First-principles data

We ran GGA-PBEsol on Sr$_2$PtIn$_6$ in P$\bar{3}$m1, trigonal and found that its C$_{33}$ is 65.95 GPa, its C$_{44}$ is 20.84 GPa, its Voigt-Reuss-Hill Poisson ratio ν$_{VRH}$ is 0.355, its longitudinal sound speed in the polycrystalline material is 3.152 km s⁻¹, its polycrystalline transverse sound velocity is 1.495 km s⁻¹ and its Debye temperature Θ$_D$ from the average sound velocity is 170.4 K.
We ran r²SCAN on the neutral V$_{Sn}$ defect (site 2 of 2) in Pd$_3$Ni$_3$Ag$_2$Sn$_4$ in P2/m, monoclinic (supercell size: 24 atoms) and found that its average DOS within approximately ±0.4 eV of the Fermi level is 0.484 states/eV per atom.
When the neutral V$_{Ga}$ defect in InGa$_2$AlAs$_4$ in Amm2, orthorhombic (pure-element reservoirs, 64-atom supercell) is calculated with DFT-LDA (remark: doubtful: it includes the strain energy of another functional's geometry), the defect formation enthalpy ΔH$_f$ is 3.34 eV.
We ran r²SCAN on the neutral Sc$_{Sn}$ defect (site 2 of 2) in ScCoSn$_4$ in Fmmm, orthorhombic (pure-element reservoirs, 24-atom supercell) and found that its defect formation enthalpy ΔH$_f$ is -0.96 eV.
When Ag2TlInS4 in I-4 is calculated with HSE, the formation energy from the elements is -0.38 eV atom⁻¹.
We ran GGA-PBEsol on the Zr$_{Ca}$ defect in Ca$_2$PdCuP$_2$ in P$\bar{6}$m2, hexagonal (substitution level 1/18) (remark: doubtful) and found that its average DOS within approximately ±0.4 eV of the Fermi level is 0.277 states/eV per atom.
We ran r²SCAN-L on TiMoPd in P4/nmm, tetragonal and found that its calculated energy gap is 0.00 eV.
We ran GGA-PBEsol on the (100) surface of VHfTaO6 in P42nm (9.5 Å film) and found that its calculated energy gap is 0.00 eV.
We ran DFT-LDA on the P$_{Bi}$ defect (5-fold site) in BiAt in C2/m, monoclinic (substitution level 1/12) (remark: doubtful: it includes the strain energy of another functional's geometry) and found that its substitutional energy is 1.23 eV.
When TaCu$_2$ in P6/mmm, hexagonal is calculated with rev-vdW-DF2, the average DOS within approximately ±0.2 eV of the Fermi level is 0.330 states/eV per atom and the average band velocity magnitude at E$_F$ is 5.354 10⁵ m/s.
We ran MS-B86bl on ordered CdS$_{0.6}$Te$_{0.4}$ in Imm2, orthorhombic (remark: doubtful: it includes the strain energy of another functional's geometry) and found that its formation energy from the elements is -0.50 eV atom⁻¹.
When K2Au4AsPSe8 in P222 is calculated with PBEsol+D3 (remark: doubtful: it includes the strain energy of another functional's geometry), the formation energy from the elements is -0.16 eV atom⁻¹.
When the Ru$_{Rh}$ defect in TaMn$_4$Rh in F$\bar{4}$3m, cubic (substitution level 1/4) is calculated with HSE, the substitutional energy is 0.09 eV.
We ran DFT-LDA on Y$_3$ZnN in Cmcm, orthorhombic (remark: doubtful: it includes the strain energy of another functional's geometry) and found that its formation energy from the elements is -1.01 eV atom⁻¹.
When the (100) surface of Pt5Ni4 in C2/m (8.0 Å film) is calculated with vdW-DF, the average DOS within approximately ±0.2 eV of the Fermi level is 1.573 states/eV per atom, the spin polarization near E$_F$ is -57.67 % and the maximum site-projected spin moment is 0.896 Bohr magnetons.
We ran PET-OMat-S+D3(BJ) (machine-learned potential) on a Br dopant on an As site in SC16 GaAs in Pa-3, no. 205 (1 in 16) and found that its substitutional energy is -0.02 eV.
We ran DFT-LDA on a neutral Si vacancy (next to 9 Si, 4 Ti and 1 W) in Ti3WSi8 in C222 (24-atom cell, from the pure elements) (remark: doubtful: it includes the strain energy of another functional's geometry) and found that its defect formation enthalpy ΔH$_f$ is 2.49 eV.
We ran GGA-PBEsol on the Hg$_{Cd}$ defect in Fr$_2$CdSe$_2$ in Ibam, orthorhombic (substitution level 1/6) and found that its substitutional energy is 0.67 eV.
When Zn substituting for Si in SiO2 in P6322 (1 in 12) is calculated with r²SCAN, the total spin magnetic moment of the cell is 2 Bohr magnetons and the maximum site-projected spin moment is 0.364 Bohr magnetons.
When a (101) film of FeAu4 (about 8 Å thick ({551} on the underlying cubic axes)) is calculated with HSE, the average DOS within approximately ±0.2 eV of the Fermi level is 0.282 states/eV per atom, the spin polarization near E$_F$ is -13.71 % and the maximum site-projected spin moment is 3.465 Bohr magnetons.
We ran MACE-MPA-0 (machine-learned potential) on NbCo$_5$ in Cmmm, orthorhombic and found that its bulk elastic modulus is 205 GPa.
We ran r²SCAN on Hf3ZrNi2Ge2Si2 in Cm and found that its formation energy from the elements is -0.85 eV atom⁻¹.
We ran r²SCAN on InGa$_6$As$_7$ in R3, rhombohedral and found that its cell length a is 10.72 angstrom and its c-axis length is 9.927 angstrom.
We ran HSE12s on HfZrSe$_2$Te$_2$ in P$\bar{3}$m1, trigonal and found that its average DOS within approximately ±0.4 eV of the Fermi level is 0.090 states/eV per atom.